Compound; Symmetry; Functional; Result
C3H7MgNO7; P212121; r2SCAN+rVV10; "magnitude of the Mg quadrupole coupling constant 1.99 MHz; maximum magnesium nuclear quadrupole resonance (NQR) frequency 0.566 MHz"
orthorhombic LaPtCuGa5; Imm2, orthorhombic; r²SCAN; "magnitude of the Cu quadrupole coupling constant 10.3 MHz; maximum copper nuclear quadrupole resonance (NQR) frequency 5.14 MHz"
tetragonal CaLa2Sc2In5; P4/mbm, tetragonal; r²SCAN; "magnitude of the La quadrupole coupling constant 48.7 MHz; maximum lanthanum nuclear quadrupole resonance (NQR) frequency 10.2 MHz; V_zz(Sc) -2.43 ×10²¹ V/m²; η of the EFG at Sc 0.13; magnitude of the Sc quadrupole coupling constant 12.9 MHz; maximum scandium nuclear quadrupole resonance (NQR) frequency 2.76 MHz"
rhombohedral Na3Ni3IO8; R-3m, rhombohedral; r2SCAN+U; "magnitude of the Ni quadrupole coupling constant 45.2 MHz; maximum nickel nuclear quadrupole resonance (NQR) frequency 22.6 MHz; V_zz(I) 1.87 ×10²¹ V/m²; η of the EFG at I 0.00; magnitude of the I quadrupole coupling constant 31.1 MHz; maximum iodine nuclear quadrupole resonance (NQR) frequency 9.33 MHz"
tetragonal HfNbN; P4/nmm, tetragonal; r²SCAN; "magnitude of the Nb quadrupole coupling constant 4.20 MHz; maximum niobium nuclear quadrupole resonance (NQR) frequency 0.701 MHz; V_zz(N) -1.43 ×10²¹ V/m²; η of the EFG at N 0.00; magnitude of the N quadrupole coupling constant 0.708 MHz; maximum nitrogen nuclear quadrupole resonance (NQR) frequency 0.531 MHz"
cubic Ti4Sb3; I-43d, cubic; r²SCAN; "magnitude of the Sb quadrupole coupling constant 25.6 MHz; maximum antimony nuclear quadrupole resonance (NQR) frequency 7.68 MHz"
trigonal AgPuSnCl6; P-31c, trigonal; r2SCAN+U; "magnitude of the Cl quadrupole coupling constant 14.1 MHz; maximum chlorine nuclear quadrupole resonance (NQR) frequency 7.77 MHz"
low-temperature phase manganese bismuth; -; r²SCAN; "magnitude of the Bi quadrupole coupling constant 45.2 MHz; maximum bismuth nuclear quadrupole resonance (NQR) frequency 7.54 MHz"
monoclinic C11H11ClNO5Re; Pc, monoclinic; r2SCAN+rVV10; "magnitude of the Re quadrupole coupling constant 821 MHz; maximum rhenium nuclear quadrupole resonance (NQR) frequency 218 MHz; V_zz(Cl) 12.3 ×10²¹ V/m²; η of the EFG at Cl 0.12; magnitude of the Cl quadrupole coupling constant 24.2 MHz; maximum chlorine nuclear quadrupole resonance (NQR) frequency 12.1 MHz"
TiOF; Pmmn; r2SCAN+U+rVV10; "magnitude of the O quadrupole coupling constant 1.20 MHz; maximum oxygen nuclear quadrupole resonance (NQR) frequency 0.354 MHz; V_zz(F) 3.78 ×10²¹ V/m²; η of the EFG at F 0.08"
triclinic C12H7F4I2NO; P-1, triclinic; r2SCAN+rVV10; "magnitude of the N quadrupole coupling constant 1.94 MHz; maximum nitrogen nuclear quadrupole resonance (NQR) frequency 1.54 MHz"
orthorhombic CaMgIn2; Pnma, orthorhombic; r²SCAN; "magnitude of the Mg quadrupole coupling constant 2.56 MHz; maximum magnesium nuclear quadrupole resonance (NQR) frequency 0.765 MHz"